formula, case, functional, remark, result
NiCp2 adsorbed on bare RuAl(110), "undissociated, 1.00 molecules/nm²", rev-vdW-DF2, "partly dissociated, with a bond stretched by over 18%", shortest bond from adsorbate Ni to surface Al 2.33 Å
Ni(CO)2 adsorbed on Al-terminated NiAl(100), -, rev-vdW-DF2, -, shortest bond from adsorbate Ni to surface Al 2.44 Å; shortest bond from adsorbate Ni to surface Ni 2.72 Å; Ni-C bond length within the adsorbate 1.77 Å; C-O bond length within the adsorbate 1.16 Å